Simulation summary

## PbSnLa<sub>2</sub>O<sub>2</sub> (space group P4mm)
PBEsol results
ΔE<sub>mix</sub> vs. P4/nmm LaSnO and P4/nmm LaPbO: 2.545 meV/atom